Calculated properties

## Zn2PBr (R-3m)
DFT (r2SCAN) results
electronic DOS in a window of about ±0.2 eV centered on the Fermi energy: 0.141 states/eV per atom

## Cs2V2Bi2O7 (#44)
DFT (r2SCAN) results
computed E_g sampled on the k-grid (possibly larger than the full-zone gap, set to 0 when less than 0.1 eV): 0.38 eV

## Zr3Co3Ge2Si (P-6)
DFT (r2SCAN) results
remark: doubtful
net spin moment: 0.33 μB per atom

## PbSnZnSe3 (#156)
rev-vdW-DF2 results
ΔH_f: -0.46 eV atom⁻¹

## ordered Zr0.25Ti0.75Si0.75Ge0.25 (#6)
DFT (PBE) results
remark: doubtful: it includes the strain energy of another functional's geometry
ΔH_f: -0.74 eV atom⁻¹

## Ba2PbHfO6 (#123)
r²SCAN+rVV10 results
remark: doubtful: it includes the strain energy of another functional's geometry
ΔH_f: -2.89 eV atom⁻¹

## NaF (#225), at the lattice parameters of AgF
DFT (PBEsol) results
computed band gap: 5.12 eV
lab value: unstrained NaF (NaCl structure, Fm-3m): band gap = 11.6 eV

## L12 CoNi3
DFT (r2SCAN) results
volume: 10.6 Å³/atom

## Nb5C2N3 (#166), biaxially strained by +2.4% in the (0001) plane
SevenNet-l3i5 (machine-learned potential) results
volume: 11.5 Å³/atom

## δ-WN, biaxially strained by +1% in the (0001) plane
DFT (PBE) results
electronic DOS in a window of about ±0.2 eV centered on the Fermi energy: 0.530 states/eV per atom
avg. Fermi velocity v_F: 6.843 10⁵ m/s
average in-plane stress (σ_xx + σ_yy)/2 (tensile > 0): 5.875 GPa

## GeSi2O6 (#5), ε_[001] = -0.8%, uniaxial
DFT (PBE) results
energy relative to the unstrained structure: 0.316 meV per atom
tension-positive uniaxial stress: -0.685 GPa

## TlSe-type TlInTe2
DFT (PBE) results
conduction-band effective mass: 0.18 mₑ